First-principles data

With PBEsol, we obtain for a Cd-on-Ag substitution in Pt2ZnAg [P4/mmm] (site fraction 1/8) a density of states within about 0.4 eV of the Fermi energy of 0.419 states/eV per atom.
Calculations on ordered Mg0.5Zn0.5SiO3 [R3] with PW91 yield a computed widest DOS gap near the Fermi level E_F of 4.363 eV and a computed HOMO-LUMO energy gap ΔE_HL of 4.363 eV.